DFT results

r²SCAN predicts that substitutional tin on the aluminum site in Nb2Cr3Al (No. 166) (site fraction 1/4) has a substitutional energy of 1.22 eV.